Simulation summary

[r²SCAN] Sr3In2O5F2 (I4/mmm): number of 5s electrons per indium atom in filled states = 0.5, mean energy of the filled indium 5s states measured from the valence band edge = -5.52 eV, number of 5p electrons per indium atom in filled states = 0.7, mean energy of the filled indium 5p states measured from the valence band edge = -3.42 eV, number of 2p electrons per oxygen atom in filled states = 5.1, mean energy of the filled oxygen 2p states measured from the valence band edge = -1.99 eV
[r2SCAN shifted to the HSE06 gap] RbTl2Al3F12 (R-3m): photon energy at which the direct absorption coefficient reaches 1 μm⁻¹ = 6.86 eV, calculated absorption onset relative to the band gap = 0.04 eV, photon energy at which the direct absorption coefficient reaches 10 μm⁻¹ = 6.86 eV, linear absorption coefficient (direct transitions, 589 nm) = 0.00 per μm, ideal solar conversion efficiency of a 0.5 micron thick PV cell without phonon-assisted absorption = 0.0 %
[r²SCAN] ScTiRh2 (P4/mmm): intraband plasma frequency = 5.15 eV, r.m.s. Fermi speed = 4.15 ×10⁵ m/s, bulk resistivity × electron mean free path = 8.29 ×10⁻¹⁶ Ω m², ωp,min = 4.26 eV, plasma frequency along the direction where it is highest = 5.54 eV, resistivity scaling figure of merit ρλ for the best axis = 7.13 ×10⁻¹⁶ Ω m²
[r²SCAN] LaRhPdAs2 (P4/nmm): principal component of the electric field gradient at the lanthanum site = 0.04 ×10²¹ V/m², principal component of the electric field gradient at the rhodium site = -4.30 ×10²¹ V/m², η of the EFG at Rh = 0.00